First-principles data

With HSE06 hybrid DFT, we obtain for Al5Nb (R32, #155) an elastic constant C33 of 285.8 GPa, an elastic constant C44 of 103.4 GPa, a Poisson's ratio (Hill average) of 0.184, a longitudinal speed of sound in a polycrystal of 7.715 km/s, a transverse speed of sound in a polycrystal of 4.801 km/s and an elastic Debye temperature of 623.0 K.

Calculations on Li2MgCdBi2 (P-4m2) with r2SCAN meta-GGA yield an elastic constant C33 of 59.26 GPa, an elastic constant C44 of 26.12 GPa, a Poisson's ratio (Hill average) of 0.239, a longitudinal speed of sound in a polycrystal of 3.329 km/s, a transverse speed of sound in a polycrystal of 1.949 km/s and an elastic Debye temperature of 216.0 K.

Calculations on V5WRu4 (P4/mmm) with r2SCAN meta-GGA yield an elastic constant C33 of 412.7 GPa, an elastic constant C44 of 107.3 GPa, a Poisson's ratio (Hill average) of 0.324, a longitudinal speed of sound in a polycrystal of 6.316 km/s, a transverse speed of sound in a polycrystal of 3.225 km/s and an elastic Debye temperature of 451.2 K.

With r2SCAN meta-GGA, we obtain for ordered In0.5Al0.5P0.5Sb0.5 (P3m1, #156) an elastic constant C33 of 131.6 GPa, an elastic constant C44 of 25.19 GPa, a Poisson's ratio (Hill average) of 0.275, a Vickers hardness (empirical estimate) of 4.673 GPa, a longitudinal speed of sound in a polycrystal of 4.714 km/s and a transverse speed of sound in a polycrystal of 2.626 km/s.

Calculations on AsPdRh (P4/nmm, #129) with r2SCAN meta-GGA yield an elastic constant C33 of 303.9 GPa, a Poisson's ratio (Hill average) of 0.388, a longitudinal speed of sound in a polycrystal of 4.660 km/s, a transverse speed of sound in a polycrystal of 1.992 km/s and an elastic Debye temperature of 268.5 K.

With DFT (PBEsol), we obtain for Zr2VAl3 (R-3m) (spins ferromagnetic) an elastic constant C33 of 245.0 GPa, an elastic constant C44 of 89.78 GPa, a largest spin moment on one atom of 0.000 μB, a Poisson's ratio (Hill average) of 0.228, a longitudinal speed of sound in a polycrystal of 6.902 km/s and a transverse speed of sound in a polycrystal of 4.096 km/s.

With DFT (PBEsol), we obtain for AuPdTi8Zn2 (I4/mmm, #139) an elastic constant C33 of 156.1 GPa, an elastic constant C44 of 101.9 GPa, a Poisson's ratio (Hill average) of 0.320, a longitudinal speed of sound in a polycrystal of 5.442 km/s, a transverse speed of sound in a polycrystal of 2.801 km/s and an elastic Debye temperature of 371.7 K.

With DFT (PBEsol), we obtain for CaMgSi2Zn (I-4m2, #119) an elastic constant C33 of 120.1 GPa, an elastic constant C44 of 27.25 GPa, a Poisson's ratio (Hill average) of 0.300, a longitudinal speed of sound in a polycrystal of 5.675 km/s, a transverse speed of sound in a polycrystal of 3.031 km/s and an elastic Debye temperature of 376.9 K.

With HSE06+D3(BJ), we obtain for VTaCS2 (P3m1) an elastic constant C33 of 122.0 GPa, an elastic constant C44 of 36.47 GPa and a Poisson's ratio (Hill average) of 0.214.

With DFT (PBEsol), we obtain for Fe6IrPtTi8 (I4/mmm, #139) an elastic constant C33 of 311.6 GPa, an elastic constant C44 of 67.25 GPa, a Poisson's ratio (Hill average) of 0.334, a longitudinal speed of sound in a polycrystal of 6.037 km/s, a transverse speed of sound in a polycrystal of 3.013 km/s and an elastic Debye temperature of 427.6 K.

With DFT-LDA, we obtain for Br2ClTl3 (P-3m1, #164) an elastic constant C33 of 30.77 GPa, an elastic constant C44 of 19.94 GPa, a Poisson's ratio (Hill average) of 0.357, a longitudinal speed of sound in a polycrystal of 2.379 km/s, a transverse speed of sound in a polycrystal of 1.122 km/s and an elastic Debye temperature of 118.0 K.

Calculations on Bi2PSc4Se (P4/mmm, #123) with DFT (PBEsol) yield an elastic constant C33 of 180.5 GPa, an elastic constant C44 of 30.06 GPa, a Poisson's ratio (Hill average) of 0.260, a longitudinal speed of sound in a polycrystal of 4.600 km/s, a transverse speed of sound in a polycrystal of 2.618 km/s and an elastic Debye temperature of 306.1 K.